Simulation summary

non-crystalline In-Ga oxide of metal composition In:Ga = 1:2, O atom (neighbours Ga at 1.87 Å (which has 4 O), Ga at 1.89 Å (4 O), Ga at 1.93 Å (4 O); 1.67 Å from the defect) at an O vacancy (charge +2; the missing O was bonded to 1 In and 2 Ga; nearest metals Ga at 2.0 Å, Ga at 2.1 Å, In at 2.2 Å, Ga at 3.3 Å and Ga at 3.5 Å), 1 eV broadening, energies calibrated against the measured ZnO peak | r²SCAN with a full core hole (remark: such values missed their lab check; a learned potential made the glass) | onset of the O K-edge absorption (where the cross-section reaches 0.25 Mb): 533.14 eV | centroid of the O K-edge absorption (over 528 to 548 eV): 538.68 eV | peak energy of the O K-edge absorption (1st of 2 peaks): 535.1 eV | peak energy of the O K-edge absorption (2nd of 2 peaks): 537.4 eV
non-crystalline Ga-Zn oxide of metal composition Ga:Zn = 5:1, O atom (neighbours Ga at 1.80 Å (which has 4 O), Ga at 1.83 Å (4 O), Zn at 2.03 Å (5 O)), non-defective cell, melt-quench realization 7, spectrum broadened by 1 eV, photon energies calibrated using the experimental ZnO peak | LAK with a full core hole on r²SCAN geometries (remark: such values missed their lab check; a learned potential made the glass) | onset of the O K-edge absorption (where the cross-section reaches 0.25 Mb): 532.45 eV | centroid of the O K-edge absorption (over 528 to 548 eV): 539.19 eV | peak energy of the O K-edge absorption (1st of 2 peaks): 534.5 eV | peak energy of the O K-edge absorption (2nd of 2 peaks): 538.2 eV
amorphous multicomponent oxide with In, Ga and Zn cations in a mole ratio of 1:1:4, O atom (neighbours Zn at 1.92 Å (which has 4 O), Zn at 2.04 Å (4 O), Ga at 2.08 Å (4 O), In at 2.12 Å (5 O); 2.49 Å from the defect) at an O vacancy (charge 0; the missing O was bonded to 2 Ga and 2 Zn; nearest metals Ga at 1.5 Å, Ga at 1.6 Å, Zn at 2.5 Å, Zn at 2.8 Å and Zn at 3.3 Å), 1 eV broadening, energies calibrated against the measured ZnO peak | r²SCAN with a full core hole (remark: such values missed their lab check; a learned potential made the glass; includes a lasting rearrangement of the glass) | onset of the O K-edge absorption (where the cross-section reaches 0.25 Mb): 531.49 eV | centroid of the O K-edge absorption (over 528 to 548 eV): 538.61 eV | peak energy of the O K-edge absorption (1st of 3 peaks): 533.9 eV | peak energy of the O K-edge absorption (2nd of 3 peaks): 535.5 eV | peak energy of the O K-edge absorption (3rd of 3 peaks): 538.8 eV
low-density a-InGaZnO$_{4}$ model with ρ = 5.53 g·cm⁻³, O atom (neighbours Ga at 1.82 Å (which has 4 O), Zn at 1.89 Å (4 O), Zn at 1.90 Å (5 O)), non-defective cell, melt-quench realization 6, spectrum broadened by 1 eV, photon energies calibrated using the experimental ZnO peak | LAK with a full core hole on r²SCAN geometries (remark: such values missed their lab check; a learned potential made the glass) | onset of the O K-edge absorption (where the cross-section reaches 0.25 Mb): 532.42 eV | centroid of the O K-edge absorption (over 528 to 548 eV): 538.71 eV | peak energy of the O K-edge absorption (1st of 3 peaks): 535.2 eV | peak energy of the O K-edge absorption (2nd of 3 peaks): 537.2 eV | peak energy of the O K-edge absorption (3rd of 3 peaks): 543.6 eV
a-Ga$_{2}$O$_{3}$, O atom (neighbours Ga at 1.85 Å (which has 4 O), Ga at 1.88 Å (5 O), Ga at 2.01 Å (5 O)), non-defective cell, melt-quench realization 8, spectrum broadened by 1 eV, photon energies calibrated using the experimental ZnO peak | r²SCAN with half a core hole (remark: such values missed their lab check; a learned potential made the glass) | onset of the O K-edge absorption (where the cross-section reaches 0.25 Mb): 533.34 eV | centroid of the O K-edge absorption (over 528 to 548 eV): 539.06 eV | peak energy of the O K-edge absorption (1st of 2 peaks): 536.0 eV | peak energy of the O K-edge absorption (2nd of 2 peaks): 539.8 eV
non-crystalline Ga-Zn oxide of metal composition Ga:Zn = 2:1, O atom (neighbours Ga at 1.82 Å (which has 4 O), Zn at 1.88 Å (4 O), Zn at 1.97 Å (4 O)), non-defective cell, melt-quench realization 1, spectrum broadened by 1 eV, photon energies calibrated using the experimental ZnO peak | r²SCAN with half a core hole (remark: such values missed their lab check; a learned potential made the glass) | onset of the O K-edge absorption (where the cross-section reaches 0.25 Mb): 532.01 eV | centroid of the O K-edge absorption (over 528 to 548 eV): 539.22 eV | peak energy of the O K-edge absorption (1st of 3 peaks): 535.2 eV | peak energy of the O K-edge absorption (2nd of 3 peaks): 539.3 eV | peak energy of the O K-edge absorption (3rd of 3 peaks): 542.6 eV
amorphous multicomponent oxide with In, Ga and Zn cations in a mole ratio of 3:1:1, O atom (neighbours Zn at 1.97 Å (which has 4 O), In at 2.10 Å (5 O), In at 2.20 Å (6 O)), non-defective cell, melt-quench realization 5, spectrum broadened by 1 eV, photon energies calibrated using the experimental ZnO peak | r²SCAN with half a core hole (remark: such values missed their lab check; a learned potential made the glass) | onset of the O K-edge absorption (where the cross-section reaches 0.25 Mb): 531.21 eV | centroid of the O K-edge absorption (over 528 to 548 eV): 538.15 eV | peak energy of the O K-edge absorption (1st of 2 peaks): 534.3 eV | peak energy of the O K-edge absorption (2nd of 2 peaks): 538.5 eV
amorphous In-Ga-Zn oxide (In:Ga:Zn = 10:1:1), O atom (neighbours In at 2.15 Å (which has 5 O), In at 2.15 Å (5 O), In at 2.16 Å (5 O), In at 2.26 Å (6 O)), defect-free, quenched sample 5, 1 eV broadening, energy scale calibrated to ZnO's measured peak | r²SCAN with a full core hole (remark: such values missed their lab check; a learned potential made the glass) | onset of the O K-edge absorption (where the cross-section reaches 0.25 Mb): 531.82 eV | centroid of the O K-edge absorption (over 528 to 548 eV): 538.25 eV | peak energy of the O K-edge absorption (1st of 2 peaks): 533.8 eV | peak energy of the O K-edge absorption (2nd of 2 peaks): 538.6 eV
amorphous multicomponent oxide with In, Ga and Zn cations in a mole ratio of 1:3:2, O atom (of a hydroxyl; neighbours Zn at 1.91 Å (which has 4 O), Zn at 2.01 Å (4 O), Zn at 2.09 Å (5 O); H at 0.993 Å; 0.99 Å from the defect) at interstitial H (charge +1; as a hydroxyl; nearest metals Ga at 2.3 Å, Zn at 2.4 Å, Zn at 2.4 Å, Ga at 2.7 Å and Zn at 2.7 Å), 1 eV broadening, energies calibrated against the measured ZnO peak | r²SCAN with half a core hole (remark: such values missed their lab check; a learned potential made the glass) | onset of the O K-edge absorption (where the cross-section reaches 0.25 Mb): 534.02 eV | centroid of the O K-edge absorption (over 528 to 548 eV): 540.84 eV | peak energy of the O K-edge absorption (1st of 3 peaks): 538.2 eV | peak energy of the O K-edge absorption (2nd of 3 peaks): 542.2 eV | peak energy of the O K-edge absorption (3rd of 3 peaks): 546.7 eV
amorphous In-Ga-Zn oxide (In:Ga:Zn = 1:4:1), O atom (neighbours Ga at 1.86 Å (which has 5 O), Ga at 1.86 Å (3 O); 3.15 Å from the defect) at an O vacancy (charge 0; the missing O was bonded to 3 Ga; nearest metals Ga at 1.5 Å, Ga at 1.7 Å, Ga at 2.5 Å, Ga at 3.3 Å and Ga at 3.5 Å), 1 eV broadening, energy scale calibrated to ZnO's measured peak | LAK with a full core hole on r²SCAN geometries (remark: such values missed their lab check; a learned potential made the glass) | onset of the O K-edge absorption (where the cross-section reaches 0.25 Mb): 531.60 eV | centroid of the O K-edge absorption (over 528 to 548 eV): 538.42 eV | peak energy of the O K-edge absorption (1st of 5 peaks): 534.3 eV | peak energy of the O K-edge absorption (2nd of 5 peaks): 536.7 eV | peak energy of the O K-edge absorption (3rd of 5 peaks): 539.5 eV | peak energy of the O K-edge absorption (4th of 5 peaks): 542.7 eV
amorphous multicomponent oxide with In, Ga and Zn cations in a mole ratio of 1:2:1, O atom (neighbours Ga at 1.90 Å (which has 5 O), Ga at 1.92 Å (4 O), Zn at 2.08 Å (4 O), Zn at 2.31 Å (4 O)), defect-free melt-quenched model 8, after rearrangement to a lower-energy configuration, 1 eV broadening, energies calibrated against the measured peak of ZnO | LAK with a full core hole on r²SCAN geometries (remark: such values missed their lab check; a learned potential made the glass) | onset of the O K-edge absorption (where the cross-section reaches 0.25 Mb): 532.57 eV | centroid of the O K-edge absorption (over 528 to 548 eV): 538.23 eV | peak energy of the O K-edge absorption (1st of 2 peaks): 534.6 eV | peak energy of the O K-edge absorption (2nd of 2 peaks): 537.7 eV
amorphous multicomponent oxide with In, Ga and Zn cations in a mole ratio of 1:3:6, O atom (of a hydroxyl; neighbours Zn at 1.97 Å (which has 4 O), Zn at 2.07 Å (4 O), In at 2.34 Å (6 O); H at 0.993 Å; 0.99 Å from the defect) at interstitial H (charge +1; as a hydroxyl; nearest metals Zn at 2.3 Å, Zn at 2.4 Å, Zn at 2.5 Å, Zn at 2.6 Å and In at 2.8 Å), 1 eV broadening, energies calibrated against the measured ZnO peak | r²SCAN with a full core hole (remark: such values missed their lab check; a learned potential made the glass; includes a lasting rearrangement of the glass) | onset of the O K-edge absorption (where the cross-section reaches 0.25 Mb): 533.60 eV | centroid of the O K-edge absorption (over 528 to 548 eV): 539.50 eV | peak energy of the O K-edge absorption (1st of 3 peaks): 538.9 eV | peak energy of the O K-edge absorption (2nd of 3 peaks): 544.2 eV | peak energy of the O K-edge absorption (3rd of 3 peaks): 546.9 eV
non-crystalline In-Zn oxide of metal composition In:Zn = 1:1, O atom (neighbours Zn at 1.90 Å (which has 4 O), Zn at 1.91 Å (4 O), Zn at 1.94 Å (4 O), Zn at 2.36 Å (5 O)), non-defective cell, melt-quench realization 5, spectrum broadened by 1 eV, photon energies calibrated using the experimental ZnO peak | r²SCAN with half a core hole (remark: such values missed their lab check; a learned potential made the glass) | onset of the O K-edge absorption (where the cross-section reaches 0.25 Mb): 531.96 eV | centroid of the O K-edge absorption (over 528 to 548 eV): 538.98 eV | peak energy of the O K-edge absorption (1st of 4 peaks): 534.8 eV | peak energy of the O K-edge absorption (2nd of 4 peaks): 538.3 eV | peak energy of the O K-edge absorption (3rd of 4 peaks): 540.9 eV | peak energy of the O K-edge absorption (4th of 4 peaks): 544.5 eV
amorphous In-Ga-Zn oxide (In:Ga:Zn = 2:1:3), O atom (neighbours Ga at 1.82 Å (which has 4 O), Zn at 1.96 Å (4 O), In at 2.12 Å (6 O)), defect-free, quenched sample 7, 1 eV broadening, energy scale calibrated to ZnO's measured peak | LAK with a full core hole on r²SCAN geometries (remark: such values missed their lab check; a learned potential made the glass) | onset of the O K-edge absorption (where the cross-section reaches 0.25 Mb): 531.81 eV | centroid of the O K-edge absorption (over 528 to 548 eV): 538.67 eV | peak energy of the O K-edge absorption (1st of 4 peaks): 533.7 eV | peak energy of the O K-edge absorption (2nd of 4 peaks): 537.5 eV | peak energy of the O K-edge absorption (3rd of 4 peaks): 540.9 eV | peak energy of the O K-edge absorption (4th of 4 peaks): 546.3 eV
amorphous In-Zn oxide (In:Zn = 1:2), O atom (neighbours Zn at 1.88 Å (which has 4 O), In at 2.10 Å (5 O), In at 2.13 Å (5 O)), defect-free, quenched sample 4, 1 eV broadening, energy scale calibrated to ZnO's measured peak | r²SCAN with half a core hole (remark: such values missed their lab check; a learned potential made the glass) | onset of the O K-edge absorption (where the cross-section reaches 0.25 Mb): 531.42 eV | centroid of the O K-edge absorption (over 528 to 548 eV): 538.28 eV | peak energy of the O K-edge absorption (1st of 3 peaks): 533.3 eV | peak energy of the O K-edge absorption (2nd of 3 peaks): 535.1 eV | peak energy of the O K-edge absorption (3rd of 3 peaks): 538.7 eV
non-crystalline In-Zn oxide of metal composition In:Zn = 2:1, O atom (neighbours Zn at 2.08 Å (which has 5 O), In at 2.15 Å (6 O), In at 2.20 Å (5 O), In at 2.40 Å (5 O), In at 2.42 Å (6 O)), non-defective cell, melt-quench realization 5, spectrum broadened by 1 eV, photon energies calibrated using the experimental ZnO peak | r²SCAN with a full core hole (remark: such values missed their lab check; a learned potential made the glass) | onset of the O K-edge absorption (where the cross-section reaches 0.25 Mb): 531.63 eV | centroid of the O K-edge absorption (over 528 to 548 eV): 538.05 eV | peak energy of the O K-edge absorption (1st of 3 peaks): 533.1 eV | peak energy of the O K-edge absorption (2nd of 3 peaks): 534.6 eV | peak energy of the O K-edge absorption (3rd of 3 peaks): 538.9 eV
non-crystalline Ga-Zn oxide of metal composition Ga:Zn = 1:1, O atom (neighbours Ga at 1.84 Å (which has 4 O), Zn at 1.90 Å (4 O), Zn at 1.94 Å (4 O)), non-defective cell, melt-quench realization 8, spectrum broadened by 1 eV, photon energies calibrated using the experimental ZnO peak | r²SCAN with half a core hole (remark: such values missed their lab check; a learned potential made the glass) | onset of the O K-edge absorption (where the cross-section reaches 0.25 Mb): 532.19 eV | centroid of the O K-edge absorption (over 528 to 548 eV): 538.94 eV | peak energy of the O K-edge absorption (1st of 2 peaks): 536.6 eV | peak energy of the O K-edge absorption (2nd of 2 peaks): 543.1 eV
non-crystalline In-Zn oxide of metal composition In:Zn = 1:5, O atom (neighbours Zn at 1.88 Å (which has 4 O), Zn at 1.90 Å (4 O), Zn at 1.94 Å (4 O)), non-defective cell, melt-quench realization 6, spectrum broadened by 1 eV, photon energies calibrated using the experimental ZnO peak | r²SCAN with half a core hole (remark: such values missed their lab check; a learned potential made the glass) | onset of the O K-edge absorption (where the cross-section reaches 0.25 Mb): 531.33 eV | centroid of the O K-edge absorption (over 528 to 548 eV): 538.63 eV | peak energy of the O K-edge absorption (1st of 2 peaks): 535.4 eV | peak energy of the O K-edge absorption (2nd of 2 peaks): 539.9 eV
non-crystalline In-Ga oxide of metal composition In:Ga = 3:1, O atom (neighbours In at 2.10 Å (which has 5 O), In at 2.20 Å (5 O), In at 2.24 Å (5 O), In at 2.36 Å (6 O)), non-defective cell, melt-quench realization 7, spectrum broadened by 1 eV, photon energies calibrated using the experimental ZnO peak | LAK with a full core hole on r²SCAN geometries (remark: such values missed their lab check; a learned potential made the glass) | onset of the O K-edge absorption (where the cross-section reaches 0.25 Mb): 531.45 eV | centroid of the O K-edge absorption (over 528 to 548 eV): 538.00 eV | peak energy of the O K-edge absorption (1st of 2 peaks): 533.4 eV | peak energy of the O K-edge absorption (2nd of 2 peaks): 539.4 eV
amorphous Ga-Zn oxide (Ga:Zn = 1:2), O atom (neighbours Zn at 1.94 Å (which has 4 O), Ga at 1.95 Å (5 O), Zn at 2.00 Å (5 O), Zn at 2.06 Å (5 O)), defect-free, quenched sample 3, 1 eV broadening, energy scale calibrated to ZnO's measured peak | r²SCAN with a full core hole (remark: such values missed their lab check; a learned potential made the glass) | onset of the O K-edge absorption (where the cross-section reaches 0.25 Mb): 532.41 eV | centroid of the O K-edge absorption (over 528 to 548 eV): 538.89 eV | peak energy of the O K-edge absorption (1st of 2 peaks): 535.0 eV | peak energy of the O K-edge absorption (2nd of 2 peaks): 540.9 eV
non-crystalline In-Ga oxide of metal composition In:Ga = 1:5, O atom (neighbours Ga at 1.80 Å (which has 4 O), Ga at 1.90 Å (5 O), Ga at 2.10 Å (5 O)), non-defective cell, melt-quench realization 4, spectrum broadened by 1 eV, photon energies calibrated using the experimental ZnO peak | LAK with a full core hole on r²SCAN geometries (remark: such values missed their lab check; a learned potential made the glass) | onset of the O K-edge absorption (where the cross-section reaches 0.25 Mb): 532.26 eV | centroid of the O K-edge absorption (over 528 to 548 eV): 538.78 eV | peak energy of the O K-edge absorption (1st of 2 peaks): 534.1 eV | peak energy of the O K-edge absorption (2nd of 2 peaks): 539.0 eV
amorphous multicomponent oxide with In, Ga and Zn cations in a mole ratio of 2:1:1, O atom (neighbours Ga at 1.83 Å (which has 4 O), Zn at 2.00 Å (4 O), Zn at 2.04 Å (4 O), In at 2.22 Å (5 O)), non-defective cell, melt-quench realization 7, spectrum broadened by 1 eV, photon energies calibrated using the experimental ZnO peak | r²SCAN with a full core hole (remark: such values missed their lab check; a learned potential made the glass) | onset of the O K-edge absorption (where the cross-section reaches 0.25 Mb): 532.55 eV | centroid of the O K-edge absorption (over 528 to 548 eV): 538.78 eV | peak energy of the O K-edge absorption (1st of 3 peaks): 534.2 eV | peak energy of the O K-edge absorption (2nd of 3 peaks): 537.5 eV | peak energy of the O K-edge absorption (3rd of 3 peaks): 541.4 eV
amorphous multicomponent oxide with In, Ga and Zn cations in a mole ratio of 4:1:1, O atom (neighbours Ga at 1.83 Å (which has 4 O), In at 2.06 Å (5 O), In at 2.11 Å (5 O); 2.66 Å from the defect) at an O vacancy (charge +2; the missing O was bonded to 2 In and 1 Ga; nearest metals In at 2.3 Å, Ga at 2.6 Å, In at 2.8 Å, Zn at 3.0 Å and In at 3.8 Å), 1 eV broadening, energies calibrated against the measured ZnO peak | r²SCAN with half a core hole (remark: such values missed their lab check; a learned potential made the glass) | onset of the O K-edge absorption (where the cross-section reaches 0.25 Mb): 531.72 eV | centroid of the O K-edge absorption (over 528 to 548 eV): 538.67 eV | peak energy of the O K-edge absorption (1st of 2 peaks): 533.5 eV | peak energy of the O K-edge absorption (2nd of 2 peaks): 539.1 eV
non-crystalline In-Ga oxide of metal composition In:Ga = 2:1, O atom (neighbours In at 2.10 Å (which has 6 O), In at 2.19 Å (6 O), In at 2.34 Å (6 O), In at 2.38 Å (6 O)), non-defective cell, melt-quench realization 7, spectrum broadened by 1 eV, photon energies calibrated using the experimental ZnO peak | r²SCAN with half a core hole (remark: such values missed their lab check; a learned potential made the glass) | onset of the O K-edge absorption (where the cross-section reaches 0.25 Mb): 531.24 eV | centroid of the O K-edge absorption (over 528 to 548 eV): 537.85 eV | peak energy of the O K-edge absorption (1st of 4 peaks): 533.8 eV | peak energy of the O K-edge absorption (2nd of 4 peaks): 536.7 eV | peak energy of the O K-edge absorption (3rd of 4 peaks): 539.6 eV | peak energy of the O K-edge absorption (4th of 4 peaks): 545.3 eV
amorphous multicomponent oxide with In, Ga and Zn cations in a mole ratio of 4:2:3, O atom (of those within 4 Å) whose 1s level changes most at an O vacancy (charge +2) | LAK with a full core hole on r²SCAN geometries (remark: such values missed their lab check; a learned potential made the glass; some sites aren't minima in HSE06; some sites include a lasting rearrangement of the glass) | onset of the O K-edge absorption (where the cross-section reaches 0.25 Mb, with 1 eV broadening, calibrated to ZnO's measured peak, mean over the 3 sites where it's bonded to 3 In and 1 Zn): 530.78 eV | centroid of the O K-edge absorption (over 528 to 548 eV, with 1 eV broadening, calibrated to ZnO's measured peak, mean over 24 sites): 538.37 eV | centroid of the O K-edge absorption (over 528 to 548 eV, with 1 eV broadening, calibrated to ZnO's measured peak, lowest of 24 sites): 537.91 eV | centroid of the O K-edge absorption (over 528 to 548 eV, with 1 eV broadening, calibrated to ZnO's measured peak, highest of 24 sites): 538.98 eV | scatter (1σ) of the centroid of the O K-edge absorption (over 24 sites): 0.28 eV | centroid of the O K-edge absorption (over 528 to 548 eV, with 1 eV broadening, calibrated to ZnO's measured peak, mean over the 5 sites where it's bonded to 2 In, 1 Ga and 1 Zn): 538.50 eV
amorphous multicomponent oxide with In, Ga and Zn cations in a mole ratio of 5:1:3, O atom (of a hydroxyl; neighbours Ga at 1.97 Å (which has 4 O), In at 2.16 Å (5 O), Zn at 2.35 Å (5 O); H at 0.994 Å; 0.99 Å from the defect) at interstitial H (charge +1; as a hydroxyl; nearest metals Ga at 2.3 Å, In at 2.5 Å, Ga at 2.8 Å, In at 2.9 Å and Zn at 3.0 Å), 1 eV broadening, energies calibrated against the measured ZnO peak | r²SCAN with half a core hole (remark: such values missed their lab check; a learned potential made the glass; includes a lasting rearrangement of the glass) | onset of the O K-edge absorption (where the cross-section reaches 0.25 Mb): 533.79 eV | centroid of the O K-edge absorption (over 528 to 548 eV): 540.04 eV | peak energy of the O K-edge absorption (1st of 2 peaks): 537.8 eV | peak energy of the O K-edge absorption (2nd of 2 peaks): 539.5 eV
non-crystalline In-Zn oxide of metal composition In:Zn = 1:3, O atom (neighbours Zn at 1.99 Å (which has 4 O), In at 2.11 Å (6 O), Zn at 2.16 Å (5 O), In at 2.20 Å (6 O)), defect-free melt-quenched model 5, after rearrangement to a lower-energy configuration, 1 eV broadening, energies calibrated against the measured peak of ZnO | r²SCAN with a full core hole (remark: such values missed their lab check; a learned potential made the glass) | onset of the O K-edge absorption (where the cross-section reaches 0.25 Mb): 531.75 eV | centroid of the O K-edge absorption (over 528 to 548 eV): 538.07 eV | peak energy of the O K-edge absorption (1st of 4 peaks): 533.4 eV | peak energy of the O K-edge absorption (2nd of 4 peaks): 535.3 eV | peak energy of the O K-edge absorption (3rd of 4 peaks): 537.9 eV | peak energy of the O K-edge absorption (4th of 4 peaks): 541.8 eV
amorphous multicomponent oxide with In, Ga and Zn cations in a mole ratio of 3:2:1, O atom (neighbours Ga at 1.82 Å (which has 4 O), In at 2.11 Å (6 O), In at 2.22 Å (6 O)), non-defective cell, melt-quench realization 7, spectrum broadened by 1 eV, photon energies calibrated using the experimental ZnO peak | r²SCAN with a full core hole (remark: such values missed their lab check; a learned potential made the glass) | onset of the O K-edge absorption (where the cross-section reaches 0.25 Mb): 531.73 eV | centroid of the O K-edge absorption (over 528 to 548 eV): 538.38 eV | peak energy of the O K-edge absorption (1st of 3 peaks): 533.3 eV | peak energy of the O K-edge absorption (2nd of 3 peaks): 537.6 eV | peak energy of the O K-edge absorption (3rd of 3 peaks): 545.5 eV
amorphous In-Ga-Zn oxide (In:Ga:Zn = 3:1:2), O atom (neighbours Ga at 1.87 Å (which has 4 O), Ga at 1.88 Å (4 O), Ga at 1.89 Å (4 O)), defect-free, quenched sample 7, 1 eV broadening, energy scale calibrated to ZnO's measured peak | r²SCAN with half a core hole (remark: such values missed their lab check; a learned potential made the glass) | onset of the O K-edge absorption (where the cross-section reaches 0.25 Mb): 533.10 eV | centroid of the O K-edge absorption (over 528 to 548 eV): 539.16 eV | peak energy of the O K-edge absorption (1st of 3 peaks): 535.9 eV | peak energy of the O K-edge absorption (2nd of 3 peaks): 539.7 eV | peak energy of the O K-edge absorption (3rd of 3 peaks): 546.3 eV
amorphous In-Zn oxide (In:Zn = 5:1), O atom (neighbours In at 2.15 Å (which has 5 O), In at 2.17 Å (6 O), In at 2.18 Å (5 O), Zn at 2.24 Å (5 O)), defect-free, quenched sample 1, 1 eV broadening, energy scale calibrated to ZnO's measured peak | r²SCAN with half a core hole (remark: such values missed their lab check; a learned potential made the glass) | onset of the O K-edge absorption (where the cross-section reaches 0.25 Mb): 531.34 eV | centroid of the O K-edge absorption (over 528 to 548 eV): 538.10 eV | peak energy of the O K-edge absorption (1st of 3 peaks): 533.9 eV | peak energy of the O K-edge absorption (2nd of 3 peaks): 537.0 eV | peak energy of the O K-edge absorption (3rd of 3 peaks): 539.6 eV